Simulation summary

Sc2InSe4Cl [C2/m]; PET-OMat-S (machine-learned potential) (remark: without LO-TO splitting); highest phonon wavenumber at q = 0 (without LO–TO splitting): 224 cm⁻¹
Pd10SeS7 [P1], -2% uniaxial strain along [010]; DFT-r2SCAN; longest Pd bond length in the first coordination shell: 2.686 Å; mean transverse strain ε_trans: 0.855 %
KScSSe [R3m]; DFT-r2SCAN; harmonic mean of the directional hole effective masses: 0.473 m0; arithmetic mean of the Voigt and Reuss shear moduli: 31.67 GPa; Hill-averaged Young's modulus: 78.24 GPa; elastic constant C11: 97.49 GPa; elastic constant C12: 27.22 GPa
Hf2ZrTiSe8 [C2/m]; DFT (LDA) (remark: doubtful: it includes the strain energy of another functional's geometry); formation energy from the elements: -1.25 eV atom⁻¹
Sr2Ir2Al7Cd [P2/m]; PET-MAD-S 1.6 (machine-learned potential); lowest optical-branch frequency at the BZ center (negative for an imaginary mode): 57.10 cm⁻¹
Ta3NbO10 [Cm], +1.6% biaxial strain in the (001) plane, other dimensions held; DFT-HSE06; calculated direct band gap: 3.218 eV; strain energy: 12.65 meV/atom; mean biaxial stress (tension positive): 9.293 GPa
C7H5P [Pc], at 1.5 GPa; HSE06+BSE; binding energy of the first direct exciton: 1.311 eV; photon energy of the first optically allowed exciton resonance: 2.561 eV
InGaTeS [Pm], Pm order with 100% unlike pairs; HSE06+D3; calculated bandgap: 1.19 eV
Hg2ZnS2Se [I4mm], on the lattice of Cd2ZnS2Se; OFR2; N(E) within ~0.2 eV of EF: 0.351 states/eV per atom
Nb5Ir7 [Pmm2], +1.2% uniaxial strain along [010]; DFT-r2SCAN; atomic volume: 15.7 A^3/atom
ScLu2TaO7 [Cmcm]; MACE-MPA-0 (machine-learned potential); atomic volume: 12.5 A^3/atom
AuInGeSe2S2 [C2], -0.8% uniaxial strain along [100]; PBEsol0; calculated bandgap: 2.29 eV
Rb2TiClBr5 [I4mm]; DFT-HSE06; calculated direct band gap: 2.765 eV
Nb4W2CoNi [R-3m], +2% biaxial strain in the (0001) plane; DFT (LDA); atomic volume: 15.4 A^3/atom
W5As4 [I4/m], on the lattice of W5P4; AM05; N(E) within ~0.2 eV of EF: 0.361 states/eV per atom
Ga2AlAsN2 [C2221]; PET-MAD-S 1.6 (machine-learned potential); arithmetic mean of the Voigt and Reuss shear moduli: 75.95 GPa; Hill-averaged Young's modulus: 191.3 GPa; Poisson's ratio νH in the Hill approximation: 0.260; calculated Vickers hardness (empirical relation): 11.47 GPa; polycrystalline longitudinal elastic wave velocity vl: 6.700 km/s; transverse sound velocity vt of the polycrystalline aggregate: 3.817 km/s